First-principles data

Within r2SCAN, MgGa₄Al [P-6m2] is found to have a width of the hyperbolic region of 0.00 eV and a mean imaginary part of the interband dielectric function from 800 to 2500 nm of 71.

SrAgIn₄ [Cmcm] was studied in r2SCAN, where its width of the hyperbolic region equals 0.00 eV and its mean imaginary part of the interband dielectric function from 800 to 2500 nm equals 65.

Re2C [P63/mmc] was studied in r2SCAN, where its width of the hyperbolic region equals 0.00 eV and its mean imaginary part of the interband dielectric function from 800 to 2500 nm equals 8.1.

Within r2SCAN, Zn₅Al₄ [I4/mmm] is found to have a width of the hyperbolic region of 0.00 eV and a mean imaginary part of the interband dielectric function from 800 to 2500 nm of 23.

Within r2SCAN, BaCuIn3 [I4mm] is found to have a width of the hyperbolic region of 0.00 eV and a mean imaginary part of the interband dielectric function from 800 to 2500 nm of 24.

BaMg₂In [P4/nmm] was studied in r2SCAN, where its width of the hyperbolic region equals 0.00 eV and its mean imaginary part of the interband dielectric function from 800 to 2500 nm equals 32.

Ca₂PdZn₄Ga₃ [P-4m2] was studied in r2SCAN, where its width of the hyperbolic region equals 0.00 eV and its mean imaginary part of the interband dielectric function from 800 to 2500 nm equals 41.

Within r2SCAN+rVV10, Au₂InGeTe₄ [I-4] is found to have a width of the hyperbolic region of 0.09 eV and a mean imaginary part of the interband dielectric function from 800 to 2500 nm of 6.7.

Within r2SCAN, Ca₂ZnGa₂ [C2/m] is found to have a width of the hyperbolic region of 0.00 eV and a mean imaginary part of the interband dielectric function from 800 to 2500 nm of 27.

Within r2SCAN, NiAs-type nickel bismuthide is found to have a width of the hyperbolic region of 0.00 eV and a mean imaginary part of the interband dielectric function from 800 to 2500 nm of 43.

Within r2SCAN, zirconium [P6₃/mmc] is found to have a width of the hyperbolic region of 0.00 eV and a mean imaginary part of the interband dielectric function from 800 to 2500 nm of 48.

Within r2SCAN, Sr₂RhIr₃Ga₄ [P-4m2] is found to have a width of the hyperbolic region of 0.00 eV and a mean imaginary part of the interband dielectric function from 800 to 2500 nm of 33.

Zr₃Fe [C2/m] was studied in r2SCAN, where its width of the hyperbolic region equals 0.00 eV and its mean imaginary part of the interband dielectric function from 800 to 2500 nm equals 49.

Within r2SCAN, Pt₃In₂Sn₂ [C2/m] is found to have a width of the hyperbolic region of 0.00 eV and a mean imaginary part of the interband dielectric function from 800 to 2500 nm of 32.

Within r2SCAN, LaCu₂ [I4₁/amd] is found to have a width of the hyperbolic region of 0.00 eV and a mean imaginary part of the interband dielectric function from 800 to 2500 nm of 43.

NbPdAuZn [P4mm] was studied in r2SCAN, where its width of the hyperbolic region equals 0.00 eV and its mean imaginary part of the interband dielectric function from 800 to 2500 nm equals 40.